A bismuth atom occupying a germanium lattice site in SrCuPtGe2 (space group No. 119) (on 1 of 10 sublattice sites) was studied in r²SCAN+SOC, where its density of states N(E) averaged over approximately EF ± 0.4 eV equals 0.386 states/eV per atom.
Within r²SCAN, a neutral scandium vacancy defect (next to 5 As and 1 Se) in Sc5As4Se (space group No. 87) (30-atom host supercell, chemical potentials taken from the elemental phases) is found to have a formation energy of 4.09 eV.